Calculated properties

When a Ge dangling bond (backed by two Si and one Ge) near the interface of SiO2 on relaxed Si0.25Ge0.75(001) (1.4 Å into the Si0.25Ge0.75 from interface 1, total charge +1, reaction: Ge-H + H in a bond of the channel → bare Ge + H2) is calculated with HSE06 (remark: one path at one site in one model; the reactants have a lower arrangement; this method missed its lab check), the ΔE‡ (forward) is 0.80 eV and the reaction energy (negative = exothermic) is -0.09 eV. When a silicon dangling bond back-bonded to three oxygen atoms near the interface of SiO₂ with Si(001) (3.1 Å into the amorphous SiO2 from interface 1, total charge 0, reaction: Si• + H2 → Si-H + H) is calculated with HISS (remark: one path at one site in one model; the same calculation in HSE06 missed its lab check), the ΔE‡ (forward) is 0.48 eV. When a Si dangling bond (backed by two Si and one O) near the interface of Al2O3 on Si(001) (0.6 Å into the Si from interface 1, the upper (001) face of Si against Al2O3, total charge 0, reaction: Si-H + H′2 → Si-H′ + HH′) is calculated with HISS (remark: one path at one site in one model; the same calculation in HSE06 missed its lab check), the ΔE‡ (forward) is 2.29 eV, the E_TS − E_FS is 2.29 eV and the reaction energy (negative = exothermic) is 0.00 eV. When a Si dangling bond (backed by two Si and one Ge) near the interface of HfO2/SiO2 on Si0.5Ge0.5(001) strained to Si (0.6 Å into the Si0.5Ge0.5 from interface 4, the lower (001) face of Si0.5Ge0.5 against SiO2, total charge 0, reaction: Si• + H2 → Si-H + H) is calculated with LC-ωPBE (remark: one path at one site in one model; the released atom ends up bonded, not free; more than one step, with one saddle converged; the same calculation in HSE06 missed its lab check), the ΔE‡ (forward) is 1.04 eV. When an unsaturated Si bond with three Si back-bonds near the SiO₂/Si₀.₇₅Ge₀.₂₅(001) interface, Si₀.₇₅Ge₀.₂₅ being strained to Si (0.8 Å into the Si0.75Ge0.25 from interface 2, total charge 0, reaction: Si• + H2 → Si-H + H) is calculated with HISS (remark: one path at one site in one model; the released atom ends up bonded, not free; an end point may not be fully relaxed; the same calculation in HSE06 missed its lab check), the ΔE‡ (forward) is 1.18 eV. When a Si dangling bond (backed by three C) near the interface of SiO2 on the polar faces of 4H-SiC (0.8 Å into the 4H-SiC from interface 1, the Si face, (0001), of 4H-SiC against SiO2, total charge 0, reaction: Si-Cl + H2O → Si-OH + HCl) is calculated with RPBE (remark: one path at one site in one model; an end point may not be fully relaxed; not checked against measurements), the ΔE‡ (forward) is 1.57 eV. When missing O atom near the interface of amorphous HfO₂ with amorphous SiO₂ (5.5 Å into the amorphous HfO2 from interface 1, total charge 0, reaction: the O vacancy + H2 → 2 H on its cations) is calculated with r2SCAN (remark: one path at one site in one model; not checked against measurements), the ΔE‡ (forward) is 0.07 eV, the E_TS − E_FS is 2.27 eV and the reaction energy (negative = exothermic) is -2.19 eV. We ran HSE06 on normal O site near the interface of an amorphous HfO₂ film on amorphous InGaZn₄O₇ (0.2 Å into the amorphous HfO2 from interface 1, total charge +1, reaction: O-H → H on another O, sought towards the channel's middle) (remark: one path at one site in one model; not checked against measurements) and found that its ΔE‡ (forward) is 0.45 eV, its E_TS − E_FS is 0.37 eV and its reaction energy (negative = exothermic) is 0.08 eV. We ran RPBE on regular Al-O bond near the a-Al₂O₃/a-In₃GaZn₂O₈ interface (2.8 Å into the amorphous Al2O3 from interface 2, total charge 0, reaction: Al-O + H2O → Al-OH + H-O) (remark: one path at one site in one model; the bonds that change differ from those named; may include a change elsewhere in the stack; not checked against measurements) and found that its ΔE‡ (forward) is 0.67 eV, its E_TS − E_FS is 0.18 eV and its reaction energy (negative = exothermic) is 0.49 eV. We ran r2SCAN on missing O atom near the interface of amorphous SiO₂ with amorphous InGaZnO₄ (5.9 Å into the amorphous SiO2 from interface 2, total charge 0, reaction: Si-Si + a free H atom → Si• + H-Si, or a bridge of H) (remark: one path at one site in one model; the start is hardly a minimum; not checked against measurements) and found that its ΔE‡ (forward) is 0.01 eV. When a Si dangling bond (backed by three C) near the interface of Al2O3 on 4H-SiC(0001) (0.8 Å into the 4H-SiC from interface 1, the Si face, (0001), of 4H-SiC against Al2O3, total charge 0, reaction: Si• + H2O → Si-OH + H) is calculated with r2SCAN+rVV10 (remark: one path at one site in one model; an end point may not be fully relaxed; more than one step, with one saddle converged; not checked against measurements), the ΔE‡ (forward) is 0.25 eV. We ran r2SCAN on Si DB with Si_2O backbonding near the interface of HfO₂/SiO₂/Si(001) (0.5 Å into the Si from interface 4, the lower (001) face of Si against SiO2, total charge 0, reaction: Si-F → bare Si + F in a nearby bond) (remark: one path at one site in one model; the bonds that change differ from those named; not checked against measurements) and found that its ΔE‡ (forward) is 2.68 eV, its E_TS − E_FS is 0.76 eV and its reaction energy (negative = exothermic) is 1.92 eV.